We ran r2SCAN+rVV10 on the reaction P-O + HCl → P-Cl + H-O of one molecule with one P-O bond in P2O5-SiO2 glass with an atomic ratio Si:P of 8:1 (model composition Si32P4O74) (at one 1.58 Å bond picked for a low product, with the attacked P bonded to 4 O, and the leaving O to 1 P and 1 Si at an angle of 143° to the bond, with the molecule beside it, before it reacts) (remark: the glass is a bond-switching model) and found that its Bader charge of the attacked P is 3.79 e, its Bader charge of the leaving O is -1.60 e, its Bader charge of the molecule's Cl is -0.53 e and its Bader charge of the transferred H is 0.48 e.